Va_Ni^× in Y3Co7Ni2 (C2/m) (36-atom supercell) was studied in DFT (r2SCAN), where its electronic density of states near the Fermi level (within about 0.4 eV) equals 0.892 states/eV per atom, its spin polarization around the Fermi energy equals -55.67 %, its M_tot per cell equals 29.06 μB and its maximum site-projected spin moment equals 1.740 μB. Sb substituting for Sn in PbSn2HgTe4 (Pmmm) (1 in 8) was studied in DFT (PBEsol), where its substitutional energy equals 0.48 eV. Sn substituting for Al in SrGa2Al (Pnma) (1 in 8) was studied in SOGGA (remark: doubtful: it includes the strain energy of another functional's geometry), where its substitutional energy equals -0.20 eV. Ni substituting for Pd in BaPd2Al3 (P6/mmm) (1 in 12) was studied in DFT (r2SCAN), where its electronic density of states near the Fermi level (within about 0.4 eV) equals 0.609 states/eV per atom. A (110) film of HfPdCu (about 7 Å thick, with Co for the outermost Cu) was studied in hybrid DFT (HSE06), where its electronic density of states near the Fermi level (within about 0.2 eV) equals 0.403 states/eV per atom, its spin polarization around the Fermi energy equals -17.99 % and its maximum site-projected spin moment equals 1.780 μB. A (0 0 1)-oriented surface of Ta3WMo8 (Immm) (film 4.8 angstroms in thickness) was studied in EAM (force field), where its surface energy equals 2.34 J m⁻². Ba substituting for Cs (site 1 of 2) in Cs3ReO4 (I-42m) (1 in 12) was studied in TASK, where its M_tot per cell equals 0.994 μB and its maximum site-projected spin moment equals 0.443 μB. Sc6Ru3Ir2 (Immm) was studied in WC, where its electronic density of states near the Fermi level (within about 0.4 eV) equals 0.583 states/eV per atom. Within DFT (r2SCAN), a (1 1 0)-oriented surface of Mg3La4Co2 (P2/m) (film 13.2 angstroms in thickness) is found to have a surface energy of 0.85 J m⁻². Within hybrid DFT (HSE06), a (1 0 1)-oriented surface of Rh5AgIn4 (P4/mmm) (film 9.4 angstroms in thickness) (remark: doubtful: it includes the strain energy of another functional's geometry) is found to have a surface energy of 1.89 J m⁻². Within DSH, Pb_Tl (site 2 of 2) in YTl2InBr6 (R3) (1 out of 6) is found to have a calculated energy of the lowest unoccupied state relative to the highest occupied state of 1.958 eV, a M_tot per cell of 1 μB and a maximum site-projected spin moment of 0.255 μB. Within mBEEF, a (1 1 0)-oriented surface of Mg4ZrAg5 (P4/mmm) (film 9.0 angstroms in thickness) (remark: doubtful: it includes the strain energy of another functional's geometry) is found to have a surface energy of 1.03 J m⁻². Bi_Ge (next to 2 Ge and 2 Si) in Sn2SiGe3 (Pmm2) (1 out of 12) was studied in TM, where its electronic density of states near the Fermi level (within about 0.4 eV) equals 0.211 states/eV per atom. Y3Zn2Si4 (C2/m) was studied in PET-OMat-S (machine-learned potential), where its lowest Γ-point phonon frequency excluding acoustic modes (imaginary reported as negative) equals 82.00 1/cm. Within optPBE-vdW, Ti2RuNiGe2 (Pmn21) (remark: doubtful: it includes the strain energy of another functional's geometry) is found to have an E_f of -0.57 eV atom⁻¹. A (11-20)-oriented surface of InCrO2 (R-3m) (film 6.0 angstroms in thickness) was studied in hybrid DFT (HSE06), where its net magnetic moment μ equals 0.75 μB per atom. A (1 0 0)-oriented surface of Nb2Fe (I4/mmm) (film 4.7 angstroms in thickness) was studied in PBEsol+DMFT, where its largest lasting magnetic moment of any d shell in the paramagnetic regime equals 2.068 μB and its maximum equal-time d-shell moment equals 2.496 μB. Within DFT-LDA, Va_Sb^× in AuSnSb2 (I-42d) (32-atom cell, chemical potentials of the pure elements) (remark: doubtful: it includes the strain energy of another functional's geometry) is found to have a defect formation enthalpy ΔHf of 1.70 eV. Sr6NiPt (P312) was studied in DFT (PBEsol), where its incompressibility equals 21 GPa. niobium(IV) selenide (P-6m2) was studied in DFT-LDA, where its electronic density of states near the Fermi level (within about 0.4 eV) equals 0.760 states/eV per atom. Within HSE06+BSE, a sheet of SiP (R-3m) (2 layers) is found to have an exciton binding energy (lowest direct state) of 0.351 eV and an energy of the first bright exciton of 2.445 eV. Within DFT (PBEsol), CsICl6 (R-3m) is found to have a Debye characteristic temperature from elastic data of 107.9 K. Ga substituting for Si in LaPd2Al4Si (P4/nmm) (1 in 4) was studied in DFT (r2SCAN), where its electronic density of states near the Fermi level (within about 0.4 eV) equals 0.353 states/eV per atom. A (0 1 0)-oriented surface of K2N2Cl (C2/m) (film 10.5 angstroms in thickness) was studied in DFT (r2SCAN), where its electronic density of states near the Fermi level (within about 0.2 eV) equals 0.635 states/eV per atom. Within DFT-LDA, SrCaZnP2 (Cmc21) is found to have a calculated band gap of 0.79 eV. A (1 0 0)-oriented surface of stannite Cu2HgSiTe4 (film 6.1 angstroms in thickness) was studied in DFT (r2SCAN), where its E_vac − E_CBM equals 4.27 eV. Cr_V in Li3VOF5 (P1) (1 out of 4) was studied in r²SCAN+rVV10 (remark: doubtful: it includes the strain energy of another functional's geometry), where its substitutional energy equals 2.08 eV. Ge_Zn in wolframite-type zinc tungsten oxide (1 out of 4) was studied in DFT (r2SCAN), where its a-axis length equals 4.733 Å, its unit-cell parameter b equals 5.779 Å, its unit cell dimension c equals 4.958 Å, its mean distance between the dopant and its 6 nearest neighbours equals 2.212 Å and its change in average atomic volume equals 3.144 %. FeIr2 (P-3m1) was studied in DFT (PBEsol), where its electronic density of states near the Fermi level (within about 0.4 eV) equals 1.068 states/eV per atom, its spin polarization around the Fermi energy equals -0.95 % and its maximum site-projected spin moment equals 2.348 μB. Si substituting for Al (site 1 of 4) in Al7P6As (Imm2) (1 in 14) was studied in PET-OMat-S (machine-learned potential), where its substitutional energy equals 1.25 eV. Within PET-OMat-S (machine-learned potential), Zn_Li (site 2 of 2) in wurtz-kesterite Li2CoSnS4 (1 out of 8) is found to have a substitutional energy of 0.85 eV. Within DFT (PBEsol), K2NaAu3C6 (C2/m) is found to have an aggregate compressional wave velocity VP of 3.713 km/s, a S-wave velocity of the polycrystalline material of 2.024 km/s and a Debye characteristic temperature from elastic data of 241.7 K.